Calculated properties

Q: What does DFT-r2SCAN give for BaCaAg$_2$Zn$_2$ (space group P$\bar{3}$m1)?
A: The reflectance at 450 nm is 70 %, the reflectance at 550 nm is 69 %, the reflectance at 633 nm is 66 % and the reflectance at 650 nm is 67 %.

Q: What does DFT-r2SCAN give for KAs$_4$O$_6$(N$_3$) (space group P6/mmm)?
A: The hole effective mass in the ab plane is 1.9 m₀ and the hole effective mass along the c axis is 9.2 m₀.

Task: estimate the DFT-r2SCAN result for Li$_2$CrPoO$_6$ (space group R3).
Answer: effective mass of electrons in the (001) plane 4.2 m₀ and electron effective mass along c 3.4 m₀

Q: What does DFT-r2SCAN give for La$_2$Pt$_3$AgSn$_4$ (space group P$\bar{4}$m2)?
A: The electronic density of states at the Fermi level N(E$_F$) is 0.41 per eV per atom.